First-principles data

surface-hydroxylated bixbyite-structured In2O3(111) bearing 3.4 bridge-bonded OH per nm², O atom (in C2H6InO3; bonded to 2 O) of the adsorbed product of the step O-InMe2* + O3 → O-InMe(CH2-OOOH)* (earlier: InMe3 binds at O-H and loses Me as CH4), surface coverage 0.56 nm⁻² | r2SCAN+rVV10 (remark: the product may have lower forms) | shortest bond length O-O: 1.44 Å | longest bond length O-O: 1.46 Å | height above the adsorbate-free surface's top heavy atom: 0.4 Å
hydroxylated α-Al2O3(0001) (15.3 bridging OH/nm²), O atom (in C4H10AlO4; bonded to 2 O) of the adsorbed product of the step O-AlMe(OiPr)* + O3 → O-AlMe(OCMe2-OOOH)* (earlier: AlMe2(OiPr) monomer binds at O-H and loses Me as CH4), surface coverage 0.73 nm⁻² | r2SCAN+rVV10 (remark: the product may have lower forms) | shortest bond length O-O: 1.42 Å | longest bond length O-O: 1.45 Å | height above the adsorbate-free surface's top heavy atom: 3.5 Å